Calculated properties

compound  space group  case  theory  remark  result
monoclinic NbRh intermetallic  P2/m, #10  -  PBEsol  not checked against measurements; the lattice has imaginary phonons at 295 K in one or more functionals  total Fermi surface area, summed over both spins 40.8 Å⁻²; average Fermi velocity 4.70 ×10⁵ m/s; density of states at the Fermi level 0.991 states/(eV atom)
surface reaction Al(Me-amd)(C2H5)(ads) → Al(Me-amd)(ads) + C2H5(ads) on Al3Sc(111) (Al/Sc termination)  -  Me-amd: N,N'-dimethylacetamidinate  optB88-vdW//rev-vdW-DF2  this method puts whole depositions too far uphill  reaction energy with each species adsorbed separately 0.40 eV
amorphous Si36F8O68 representing fluorosilicate glass (SiOF) with 7 at.% F  -  reaction Si-O + NH3 → Si-NH2 + H-O of one molecule with one Si-O bond, attack at the Si of one SiO4 unit, 1.62 Å bond taken as typical, leaving O shared by 2 Si with a bridging angle of 141°  rev-vdW-DF2 on r2SCAN+rVV10 geometries  not checked against measurements; the glass is a bond-switching model  ΔE(free molecule + empty glass → pre-reaction complex) -0.41 eV
Si-terminated MnP-type RhSi(011) with an adlayer of CN (axes b < a < c)  -  in-plane cell area 1.58 nm²  rev-vdW-DF2  the surface itself rearranges; at best metastable in rev-vdW-DF2  work function for an areal density of 11.4 adsorbates per nm² 8.91 eV; q_Bader per adsorbate (average, 11.4 nm⁻²) -0.68 e
Si2N2O  Cmc21  Al on Si's site next to a vacancy of O, charge -1, atom: Al with 3 N at 1.85 to 1.87 Å, part of the defect  r²SCAN  the vacancy's electrons may be shared out unevenly  Al Bader charge q (ground state) 2.30 e
Si(100)-(2×1):H with one H per dimer atom  -  reaction Si-H* + GeCl4 → Si-Cl* + GeHCl3, A = 1.18 nm² per cell  rev-vdW-DF2//r2SCAN+rVV10  not checked against measurements  E(adsorbed products) − E(separated reactants) -0.67 eV; E(separated products) − E(separated reactants) -0.42 eV; desorption energy of the gaseous by-product 0.25 eV
In-Ga-Zn oxide (amorphous, 5:1:3 metal atomic ratio)  -  O atom (bonded to 2 In and 2 Zn; to 2 In and 1 Zn without the defect; 3.08 Å from the defect) at interstitial H (charge +1; as a hydroxyl; nearest metals Zn at 2.6 Å, In at 2.8 Å, Zn at 2.8 Å, In at 2.9 Å and Ga at 3.0 Å)  LAK on r2SCAN geometries  such values missed their lab check; a learned potential made the glass; includes a lasting rearrangement of the glass  ¹⁷O quadrupole coupling C_Q (eQV_zz/h) -2.95 MHz
c-boron phosphide  -  Mg substitutional on B, q = -1, defect density 1×10²⁰ cm⁻³, without phonon-carrier scattering  PBEsol (partly with r2SCAN force constants) + T-matrix and Boltzmann transport  the same calculation in r2SCAN missed its lab check on dopants that give free carriers  lattice thermal conductivity κL at 300 K in the mass-only approximation for defect scattering 403 W m-1 K-1; κL (300 K, defect IFC perturbation only) 172 W m-1 K-1
hydroxylated α-cristobalite SiO2(101) (4.9 OH/nm², single silanols)  -  etch step (*O)2TiF2 + HCl(g) → (*O)TiClF2 + *OH (HCl breaking the Ti-O back bond; once the site has reacted with 1 HF; Ti in place of the reacting Si atom; the site also has a dative bond to *OH), simulation cell of 1.63 nm²  HSE06-D3(BJ)//r2SCAN+rVV10  not checked against measurements; other bonds change too  reaction energy from separated reactants to product at the most favorable site found -0.24 eV
In-Ga-Zn oxide (amorphous, 1:1:4 metal atomic ratio)  -  O atom (bonded to 4 Zn; 3.11 Å from the defect) at an O vacancy holding one H (charge -1; as H on metal; the missing O was bonded to 1 Ga and 2 Zn; nearest metals Zn at 1.6 Å, Zn at 1.7 Å, Zn at 2.1 Å, Zn at 2.2 Å and Zn at 3.3 Å)  HSE06 on r2SCAN geometries  such values missed their lab check; a learned potential made the glass; it may ionize in a larger cell; metals trap two of the electrons, and in HSE06 such forms are almost never as stable as charge +1; includes a lasting rearrangement of the glass  ¹⁷O quadrupole coupling C_Q (eQV_zz/h) 3.42 MHz
surface-bound CH3 on the mixed Al/Rh-terminated (110) plane of RhAl  -  in-plane cell area 1.01 nm²  r2SCAN+rVV10//rev-vdW-DF2  not checked against measurements; a forced packing, past saturation  adsorption energy per adsorbate averaged over the adlayer, 11.9 per square nanometre, negative if bound -1.20 eV
Al0.83Sc0.17N in the NaCl (B1) structure containing 2.08% lanthanum on the metal sites  -  zero pressure, one Al39Sc8LaN48 SQS  r2SCAN+rVV10  -  V/N_cation 18.10 Å3
supported Pd_6 cluster on a single layer of MoS2  -  most stable horizontal arrangement  r2SCAN+rVV10  -  min. d(Pd–Pd), intracluster 2.76 Å; d_min to surface S 2.26 Å; net Bader charge of the cluster 0.50 e; total Hirshfeld spin moment of the cluster 0.0 μ_B; energy to detach the cluster from the support with its shape held frozen (positive if bound) 7.89 eV
the reaction CH3CH2CH2CH3* → CH3CH2CH2CH2* + H* on Si-terminated CoSi2(111)  -  -  rev-vdW-DF2  -  d(C–H) at the transition state for the bond being cleaved 1.47 Å; absolute value of the transition-state imaginary frequency, frozen slab 1213 cm-1; net Bader charge of the adsorbate at the transition state -0.28 e; ZPE difference between transition state and initial state -0.15 eV
free pair of neutral hydrogen and silver atoms  -  lowest-energy electronic solution found, vs. two non-interacting atoms  scalar-relativistic LDA  not checked against measurements  pair interaction energy at an interatomic distance of 0.25 Å 615.2 eV; pair interaction energy at an interatomic distance of 0.3 Å 419.5 eV; pair interaction energy at an interatomic distance of 0.35 Å 292.0 eV; pair interaction energy at an interatomic distance of 0.4 Å 205.6 eV; pair interaction energy at an interatomic distance of 0.45 Å 146.3 eV; pair interaction energy at an interatomic distance of 0.5 Å 105.2 eV
freestanding (101)-oriented nonpolar Pbcn ZrO2 thin film with a thickness of 7 cation layers  -  indexed with a = 5.0 Å, b = 5.6 Å, c = 5.2 Å, no adsorbates  HSE06 on r2SCAN+rVV10 geometries  not checked against measurements; the Pbcn crystal isn't quite a minimum; the k-mesh can miss a band edge  electron affinity from the bulk band edge for the surface with the higher vacuum level 1.33 eV; electron affinity E_vac − EC (bulk EC, lower of the two faces' vacuum levels) 0.67 eV
surface decomposition of TiCl4* to TiCl3* + Cl* on the Al termination of Al3Ti(110)  -  -  harmonic transition-state theory on rev-vdW-DF2  this method missed its lab check on barriers  log10 k_fwd (s⁻¹) at 200 °C 7.5; log10 k_fwd (s⁻¹) at 300 °C 8.5; log10 k_fwd (s⁻¹) at 400 °C 9.2; log10 of the reverse rate constant in s⁻¹ at 300 °C, per site at unit coverages 11.0; log10 of the reactive sticking probability at 300 °C 0.0
surface decomposition of MoO2Cl* to MoO2* + Cl* on the Si termination of Mo3Si(110)  -  -  harmonic transition-state theory on rev-vdW-DF2  this method missed its lab check on barriers  log10 k_fwd (s⁻¹) at 200 °C 9.1; log10 k_fwd (s⁻¹) at 300 °C 9.8; log10 k_fwd (s⁻¹) at 400 °C 10.2; log10 of the reverse rate constant in s⁻¹ at 300 °C, per site at unit coverages 9.0
dissociation of adsorbed C2H2 into adsorbed CHC and adsorbed H on the Ru/Si-terminated (110) surface of CsCl-type RuSi  -  -  RPBE//rev-vdW-DF2  -  Ea from the adsorbed reactant 1.27 eV; saddle-point energy with respect to the gaseous reactant 0.16 eV
sapphire (aluminum oxide)  -  Au substitutional on Al, charge state -2, off-center Au, free-carrier scattering neglected, defect concentration 1×10²⁰ cm⁻³  r2SCAN + T-matrix and Boltzmann transport  this method missed its lab check on dopants that give free carriers  mean rate of pure mass-difference scattering of phonons by defects at 2 THz 5.2 ns⁻¹; mean rate of pure mass-difference scattering of phonons by defects at 3 THz 96 ns⁻¹; mean rate of pure mass-difference scattering of phonons by defects at 4 THz 560 ns⁻¹; mean rate of pure mass-difference scattering of phonons by defects at 6 THz 82 ns⁻¹; mean rate of pure mass-difference scattering of phonons by defects at 8 THz 69 ns⁻¹; mean rate of pure mass-difference scattering of phonons by defects at 12 THz 43 ns⁻¹
free pair of neutral germanium and palladium atoms  -  lowest electronic state found, classical scattering, repulsive part of the potential, vs. center-of-mass energy  scalar-relativistic r2SCAN  not checked against measurements  momentum-transport cross section for collisions at 100 eV 4.34 Å²; momentum-transport cross section for collisions at 300 eV 2.82 Å²; momentum-transport cross section for collisions at 1000 eV 1.53 Å²; momentum-transport cross section for collisions at 3000 eV 0.818 Å²
Si32C16O48H32 model of organosilicate glass (SiCOH) in which one bridge in four is CH2  -  one CO2 molecule, at one cell's bottleneck, in a ring of 8 Si, 2 C and 6 O atoms, centred 2.06 Å from the nearest atom of the undisturbed glass, closest contact C to H 2.25 Å  rev-vdW-DF2 on r2SCAN+rVV10 geometries  not checked against measurements; the glass is a bond-switching model  permeation activation energy EP (maximum along the most favorable pathway through the glass, measured from the free gas) 0.69 eV; ETS − E_min for diffusion (TS: highest point of the easiest path through the glass, min: lowest-energy site) 1.12 eV
non-crystalline HfO2 with 6.7 surface OH groups per square nanometer  -  reaction O-H* + HfCp2Me2 → O-Hf(C5H5)2Me* + CH4 (HfCp2Me2 = bis(cyclopentadienyl)dimethylhafnium) at a full inhibitor layer of aniline (bound by aniline + OH* → C6H6N* + H2O; 4.2 per nm²), 10 Pa gas pressure, 1.19 nm² cell  transition-state theory on rev-vdW-DF2//r2SCAN+rVV10  not checked against measurements; from a constrained structure, not a true saddle; one patch of a glass that a learned potential made; the final products' energy is unknown; with estimated vibrations  log10 of the net rate per site in s⁻¹ at 150 °C, ignoring competing reactions -68.3; log10 of the net rate per site in s⁻¹ at 250 °C, ignoring competing reactions -55.7; log10 of the net rate per site in s⁻¹ at 350 °C, ignoring competing reactions -47.2
dissociation of Al(iPr-AMD)I2* into AlI2* and iPr-AMD* on the Al/Co-terminated CoAl(110) surface  -  iPr-amd: N,N'-diisopropylacetamidinate  r2SCAN+rVV10//rev-vdW-DF2  the same calculation in rev-vdW-DF2 missed its lab check; an adsorbate has partly split; only an estimate, as no saddle converged; the slab's lower magnetic state isn't used; further bonds break past the saddle  Ea from the adsorbed reactant 3.80 eV
aqueous cleavage of the Si-O bond of C6H18O3Si3 (SMILES C[Si]1(C)O[Si](C)(C)[O:2][Si:1](C)(C)O1, between its mapped atoms) by OH⁻  -  3 additional explicit water molecules, 1 M etchant, associative mechanism  B3LYP-D4/C-PCM  this method missed its lab check  Gibbs free energy increase at 25 °C between the two points that define the ωB97M-V barrier 75.2 kJ/mol
the gas-phase dissociation RuF(OH) → Ru(OH) + F  -  -  B2GP-PLYP-D3(BJ)//ωB97X-D3(BJ)  not checked against measurements  BDE at 0 K 5.12 eV
InGaZnO4 (amorphous, low density, 4.75 g/cm³)  -  O atom (bonded to 2 In and 2 Zn; 2.62 Å from the defect) at an O vacancy (charge 0; the missing O was bonded to 2 In and 1 Ga; nearest metals Ga at 1.4 Å, In at 1.7 Å, In at 2.3 Å, Ga at 3.3 Å and Zn at 3.8 Å)  r²SCAN  such values missed their lab check; a learned potential made the glass; the sign means little, as η is near 1  ¹⁷O quadrupole coupling C_Q (eQV_zz/h) 3.00 MHz; electric-field-gradient (EFG) asymmetry η 0.99
oxygen at the coincidence-lattice interface between Mo(110) and the N-terminated (000-1) face of wurtzite-structure AlN  -  most favorable segregation site, 1 solute per 0.84 nm², supercell with 6:5 surface cells, rotation angle 19.5°, in-plane strains in AlN of 1.4% and -0.6%  r²SCAN  an idealized interface, with no sites tried inside the AlN; a lower, rearranged form isn't counted  closest O-Mo separation at the solute atom 2.03 Å; closest O-N separation at the solute atom 2.59 Å; Bader charge of solute O -1.23 e; atomic volume of the O solute (Voronoi) 10.2 Å3
Mg/Hf co-substituted wurtzite-type AlN with cation fractions x_Mg = 12.5% and x_Hf = 12.5% and the dopants segregated into completely filled [0001] columns  -  fully relaxed Al36Mg6Hf6N48 supercell  LDA  not checked against measurements  cell parameter a 3.189 Å; c-axis lattice constant 4.949 Å
bare Mo(110)  -  reaction Mo(NtBu)2(NMe2)2 → Mo(NtBu)(NMe2)2* + NtBu* (Mo(NtBu)2(NMe2)2 = bis(tert-butylimido)bis(dimethylamido)molybdenum) at a full inhibitor layer of ethanol (bound by EtOH → C2H5O* + ½ H2; 5.9 per nm²), 1.54 nm² cell, gas at 10 Pa  transition-state theory on optB88-vdW//r2SCAN+rVV10  not checked against measurements; a structure isn't fully relaxed; from a constrained structure, not a true saddle; the inhibitors move aside, over an unknown barrier; with estimated vibrations  log10 of the forward rate constant from the adsorbed state (s⁻¹) at 250 °C -36.7
polar orthorhombic (Pca21) Hf0.5Zr0.5O2 with Al on 6.25% of the cation sites and compensating vacancies on 1.56% of the O sites  -  coherent with the (111) plane of the polar phase at +1% biaxial strain, in its own most stable orientation, one SQS supercell (Hf15Zr15Al2O63)  HSE06 on r2SCAN+rVV10 geometries  not checked against measurements  total energy relative to the ferroelectric orthorhombic (Pca2_1) film 0.0 meV per formula unit
otherwise H-covered 4H-SiC(000-1)  -  reaction H2(g) + Cl* → H* + HCl(g) (exchange with a surface group; the two bonds swap partners) at a surface C atom, H on an adjacent C, 0.98 nm² surface cell  RPBE//r2SCAN+rVV10  not checked against measurements  Ea from the adsorbed state 2.56 eV; relative energy of the transition state (zero = separated reactants) 2.57 eV; reverse barrier from the adsorbed products 3.46 eV